* tetragonal indium aluminum phosphide (InAlP2) [P-4m2], Sn at the P position: DD-RSH-CAM (remark: this method missed its lab check on levels) zero phonon line (electron capture at charge 0) 1.36 eV, relaxation energy (electron capture at charge 0) 0.29 eV, mean phonon energy (electron capture at charge 0) 28 meV, lower bound on the Huang Rhys factor (electron capture at charge 0) 10.4, classical barrier to nonradiative capture (electron capture at charge 0) 0.96 eV, emission peak if radiative (electron capture at charge 0) 1.06 eV
* TiSi2 [Cmcm], dissolved Rh, rich limits set by the pure elements or spontaneous vacancies, ignoring other compounds: RPBE on r2SCAN geometries (remark: the same calculation in r2SCAN missed its lab check) equilibrium activation energy of diffusion by Ti vacancies, from its most stable site (Ti-rich) 9.15 eV, equilibrium activation energy of diffusion by Si vacancies, from its most stable site (Ti-rich) 1.30 eV, equilibrium activation energy of diffusion by Ti vacancies, from its most stable site (Si-rich) 5.70 eV, equilibrium activation energy of diffusion by Si vacancies, from its most stable site (Si-rich) 1.99 eV